MnFe₂Ga [Immm], (010) facet, 8.0 Å film by GGA-PBEsol => surface energy 2.27 J/m²
TaFeB₄ [P6/mmm], (112̄0) facet, 4.6 Å film by r2SCAN+rVV10 (remark: doubtful: it includes the strain energy of another functional's geometry) => surface energy 2.79 J/m²
K₅AuCl₄ [C2/m], (010) facet, 4.4 Å film by HSE => surface energy 0.21 J/m²
MnRh₃Ga₂ [P3̄m1], (112̄0) facet, 4.2 Å film by SevenNet-0 (machine-learned potential) => surface energy 1.58 J/m²